formula  symmetry  theory  K_0 [GPa]
Ru₂CuBa₃O₉  No. 11  r²SCAN  109
In₃Te₄  No. 166  r2SCAN+rVV10  34
CsCo2S2  I4/mmm  r²SCAN  49
Cr₄OF₁₁  No. 1  r2SCAN+U  50
Ba₄TeSe₂S  No. 74  r2SCAN+rVV10  39
Al₂Pd₉Sb  No. 123  r²SCAN  175
Zn₁₁CaGe  No. 12  r²SCAN  75
Er4Ir7Ge6  Im-3m  r²SCAN  179